Calculated properties

Compound	Symmetry	Case	Method	Remark	E − EFM (reference started ferromagnetic) [meV per Fe atom]
CuAl2-type Sn2Fe	-	spins alternating (110) planes	WC	doubtful: it includes the strain energy of another functional's geometry	-30.87
Fe3Sn	P63/mmc	no spin	DFT (LDA)	doubtful: it includes the strain energy of another functional's geometry	291.1
FeNbAs2Cl2	P-6m2	spins alternating (0001) planes	DFT-PBEsol	doubtful: it includes the strain energy of another functional's geometry	-16.98
NbFeBa2O6	Amm2	no spin	DFT-r2SCAN	doubtful: it includes the strain energy of another functional's geometry	1660
Sn2FeNaO6	C2/c	no spin	DFT (LDA)	doubtful: it includes the strain energy of another functional's geometry	-264.3
Fe2Sr2OS2F2	I4/mmm	no spin	PW91	doubtful: it includes the strain energy of another functional's geometry	612.4
Fe4SrBaSe6	Amm2	no spin	DFT-PBE	doubtful	120.6
Fe4TaSc	P-6m2	no spin	DFT-PBE	doubtful: it includes the strain energy of another functional's geometry	102.3
FeSnGe	Ima2	no spin	LDA (VWN)	doubtful: it includes the strain energy of another functional's geometry	66.41
Fe2C	Pnnm	spins alternating (100) planes	DFT-PBE	doubtful: it includes the strain energy of another functional's geometry	194.6
AlFe6Zr4Sb	P-3m1	no spin	WC	doubtful: it includes the strain energy of another functional's geometry	193.9
SbFeO3	R3c	no spin	DFT (LDA)	doubtful	-28.69
FeCaSi2O6 hedenbergite	-	spins alternating (001) planes	AM05	doubtful: it includes the strain energy of another functional's geometry	236.0
FeLiAs	P4/nmm	no spin	DFT-r2SCAN	doubtful: it includes the strain energy of another functional's geometry	145.6
FePt	R-3m	no spin	DFT-r2SCAN	doubtful: it includes the strain energy of another functional's geometry	1395
FeLiPO4	I-4	no spin	HSEsol	doubtful: it includes the strain energy of another functional's geometry	3521
rhombohedral FeLaO3	-	spins alternating (0001) planes	WC	doubtful: it includes the strain energy of another functional's geometry	-28.46
FeSrCO2	P4/mmm	no spin	DFT (LDA)	doubtful: it includes the strain energy of another functional's geometry	181.1
calcite-type FeBO3	-	spins alternating (0001) planes	DFT (LDA)	doubtful: it includes the strain energy of another functional's geometry	-318.5
Ta7Fe6	R-3m	no spin	DFT-PBEsol	doubtful: it includes the strain energy of another functional's geometry	54.09
C2/c clinoferrosilite (FeSiO3)	-	no spin	DFT-PBEsol	-	886.1
GaFe3B	Pm-3m	no spin	DFT-PBEsol	-	162.5
inverse trirutile Fe2TeO6	-	no spin	DFT-PBE	doubtful: it includes the strain energy of another functional's geometry	202.5
FeB2N3	R32	no spin	DFT-HSE06	doubtful: it includes the strain energy of another functional's geometry	410.1
ferberite (WFeO4)	-	no spin	DFT-PBEsol	doubtful	440.4
D03 GaFe3	Fm-3m	spins alternating (110) planes	TPSS	doubtful: it includes the strain energy of another functional's geometry	114.9
beta-FeB	Pnma	no spin	DFT-PBE	doubtful: it includes the strain energy of another functional's geometry	117.7
FeSb	P6_3/mmc	no spin	DFT (LDA)	doubtful: it includes the strain energy of another functional's geometry	54.25
Fe2InO4	R-3m	spins alternating (10-10) planes	DFT-PBEsol	doubtful	-185.4
siderite (FeCO3)	R-3c	no spin	DFT-PBEsol	doubtful	495.0
Fe2BiLaO6	R32	spins alternating (0001) planes	DFT-PBE	doubtful: it includes the strain energy of another functional's geometry	-238.4
Fe4C	Pm-3m	no spin	rSCAN	doubtful: it includes the strain energy of another functional's geometry	725.7